Calculated properties

C2N5Nb7 (Immm, No. 71) (-1% biaxial strain in the (010) plane) was studied in DFT-PBEsol, where its N(E) within ~0.4 eV of E_F equals 0.434 states/eV per atom, its total energy per atom referenced to zero strain equals 5.025 meV atom⁻¹ and its average in-plane normal stress (+ tensile, − compressive) equals -7.497 GPa.
Within MS-PBEl, Co3GaMg2 (R-3m, No. 166) is found to have a magnetic moment of 0.70 Bohr magnetons per atom.
Within DFT-HSE06, CrTa7 (I4/mmm, No. 139) is found to have a calculated E_gap of 0.00 eV.
Within DFT-PBEsol, AlBCu2Se4 (I-4, No. 82) is found to have a C13 of 69.78 GPa, a C33 of 121.4 GPa, a C44 of 49.66 GPa, a polycrystalline Poisson's ratio ν (Hill average) of 0.306, a polycrystalline longitudinal elastic wave velocity v_l of 5.078 km/s and a polycrystalline transverse sound velocity of 2.684 km/s.
6R-TaS2 (R3m) (-4.5% biaxial strain in the (0001) plane, other dimensions held) was studied in r²SCAN+D3(BJ), where its N(E) within ~0.2 eV of E_F equals 0.505 states/eV per atom, its total energy per atom referenced to zero strain equals 69.68 meV atom⁻¹ and its average in-plane normal stress (+ tensile, − compressive) equals -13.86 GPa.
Within PET-OMat-S (machine-learned potential), Au4In7Rh2Sn (Pm, No. 6) is found to have a Hill shear modulus of 17.32 GPa, a Young's modulus E in the Hill approximation of 47.79 GPa, a polycrystalline Poisson's ratio ν (Hill average) of 0.380, a polycrystalline longitudinal elastic wave velocity v_l of 3.009 km/s, a polycrystalline transverse sound velocity of 1.324 km/s and an elastic Debye temperature θ_D of 156.5 K.
Within DFT-HSE06, Cu3SbTe4 (Fmm2, No. 42) (I-42m order) is found to have a calculated E_gap of 0.00 eV.
C6H2Cl2O4 (P2_1/c, No. 14) (at 3 GPa) was studied in rVV10, where its directionally averaged hole effective mass (harmonic mean) equals 2.293 m0.